At the DFT (LDA) level, YPt5As (P4/mmm) shows a density of states within about 0.2 eV of the Fermi level of 0.281 states/eV per atom.